Simulation summary

SnZrSrBaO6 (space group Pmmm, orthorhombic), (1,1) superlattice / GGA-PBE / density 6.052 g/cm3 / mean NN distance 2.254 Å / a 4.194 Å / unit-cell edge length b 5.886 Å / unit cell dimension c 5.900 Å / mean nearest-neighbour (NN) distance of barium for a coordination number of 12 2.966 Å
Heusler InMnCu2 / revPBE (remark: doubtful: it includes the strain energy of another functional's geometry) / heat of formation 0.08 eV/atom
Rh2YLaAs2 (space group Pmm2, orthorhombic), (2,2) superlattice / r²SCAN / average volume per atom 21.0 Å³/atom
InBSb2 (space group P-4m2) / HSE / computed band gap E_g 0.00 eV